1. amorphous InGaZnO4 of low density (5.24 g/cm³), O atom (bonded to 2 In and 1 Ga; 3.82 Å from the defect) at interstitial H (charge -1; as a hydroxyl; nearest metals Zn at 2.3 Å, Zn at 2.6 Å, In at 2.9 Å, In at 3.0 Å and In at 3.3 Å): HSE06 on r2SCAN geometries (remark: such values missed their lab check; a learned potential made the glass; metals trap two of the electrons, and in HSE06 such forms are almost never as stable as charge +1) nuclear quadrupole coupling constant C_Q of ¹⁷O 4.49 MHz